Simulation summary

DD-r²SCANH with spin-orbit coupling predicts that Cu3ScS3 (P-31m) has an excess of the least direct gap over the band gap by DD-r2SCANH of 0.11 eV.

r²SCAN+rVV10 predicts that tetragonal AuCuIn<sub>2</sub>Se<sub>4</sub> (No. 111) has a volume of 25.9 Å³/atom.